Computed values

C12H10Cl2N2 [P2_1/c, #14] / HSE06 / calculated band gap E_g 4.03 eV
V3Ge5 (vanadium germanide) [Pnna, #52] / r2SCAN / calculated band gap E_g 0.00 eV